Computed values

With PBEsol ΔSCF on r2SCAN+rVV10 geometries, we obtain for a surface Ti atom (bonded to 5 N and H; 0.1 Å below the adsorbate-free surface's top heavy atom) beside intact adsorbed Ta(NMe2)5 on bare (100) face of TiN (adsorption density 0.86 nm⁻²) (remark: its lab check passed, but had no case like this; its calibration, in a metal, may not carry over) a binding energy of the Ti 2p3/2 photoemission line (zero at the Fermi level, calibrated using one measured line) of 454.74 eV. Calculations on a surface Ti atom (bonded to 8 Si, and to N of the adsorbate; 0.1 Å above the adsorbate-free surface's top heavy atom; one of 2 alike) beside intact adsorbed Hf(NMe2)4 on clean (001) face of TiSi2 in the C54 structure (adsorption density 0.64 nm⁻²) with RPBE ΔSCF on r2SCAN+rVV10 geometries (remark: its lab check passed, but had no case like this; the thin slab distorts; the surface is metastable, as it has a lower form; its calibration, in a metal, may not carry over) yield a binding energy of the Ti 2p3/2 photoemission line (zero at the Fermi level, calibrated using one measured line) of 454.16 eV.